DFT results

Task: estimate the rVV10 result for MnCoTe2 (space group P-4m2) (remark: doubtful; without LO-TO splitting).
Answer: highest zone-center phonon frequency 258 cm⁻¹

Task: estimate the GGA-PBEsol result for chromium gallium carbide (Cr2GaC) (space group R-3m) (remark: without LO-TO splitting).
Answer: highest zone-center phonon frequency 713 cm⁻¹

Q: What does EAM (force field) give for Mg4Pd2Ag3 (space group P-3m1) (remark: without LO-TO splitting)?
A: The highest zone-center phonon frequency is 318 cm⁻¹.

Q: What does MEAM (force field) give for MnFe2Ni (space group I4/mmm) (remark: without LO-TO splitting)?
A: The highest zone-center phonon frequency is 250 cm⁻¹.

Task: estimate the PET-OMAD-S (machine-learned potential) result for Ta2MoN3 (space group P-62m) (remark: without LO-TO splitting).
Answer: highest zone-center phonon frequency 712 cm⁻¹

Q: What does PET-MAD-S 1.6 (machine-learned potential) give for Mg2Y6C (space group C2/m) (remark: doubtful; without LO-TO splitting)?
A: The highest zone-center phonon frequency is 425 cm⁻¹.

Q: What does GGA-PBEsol give for Ga3AlBAs5 (space group Imm2) (remark: without LO-TO splitting)?
A: The highest zone-center phonon frequency is 564 cm⁻¹.

Task: estimate the PET-OMat-S (machine-learned potential) result for ZrCu2Ga (space group P63/mmc) (remark: without LO-TO splitting).
Answer: highest zone-center phonon frequency 220 cm⁻¹

Q: What does EAM (force field) give for Au8Ag3 (space group C2/m) (remark: without LO-TO splitting)?
A: The highest zone-center phonon frequency is 153 cm⁻¹.

Task: estimate the PET-OMat-S (machine-learned potential) result for TaTcIrAl (space group F-43m) (remark: without LO-TO splitting).
Answer: highest zone-center phonon frequency 293 cm⁻¹

Task: estimate the PET-OMat-S (machine-learned potential) result for RuCo4Si5 (space group P4/mmm) (remark: without LO-TO splitting).
Answer: highest zone-center phonon frequency 432 cm⁻¹

Task: estimate the GGA-PBEsol result for ordered In0.5Ga0.5S0.25Te0.75 (space group R3m) (remark: without LO-TO splitting).
Answer: highest zone-center phonon frequency 152 cm⁻¹

Task: estimate the MACE-MPA-0 (machine-learned potential) result for TiMn2Ga5 (space group I4/mmm) (remark: without LO-TO splitting).
Answer: highest zone-center phonon frequency 231 cm⁻¹

Task: estimate the GGA-PBEsol result for Ti4SnC2P (space group P-6m2) (remark: without LO-TO splitting).
Answer: highest zone-center phonon frequency 612 cm⁻¹

Q: What does MACE-MPA-0 (machine-learned potential) give for Ti3TaW4 (space group Cmm2) (remark: without LO-TO splitting)?
A: The highest zone-center phonon frequency is 222 cm⁻¹.

Q: What does PET-OMat-S (machine-learned potential) give for La5Cu4Zn (space group P4/mmm) (remark: without LO-TO splitting)?
A: The highest zone-center phonon frequency is 116 cm⁻¹.